Simulation summary

In1 O3 Sc1 (space group R32) was studied in DFT (PBE), where its electron effective mass equals 0.35 m_0.

Within DFT (PBEsol), Cl1 H1 Li2 O1 (space group Pnma) (under biaxial strain of +2.4% in the (001) plane) is found to have an electron effective mass of 0.56 m_0.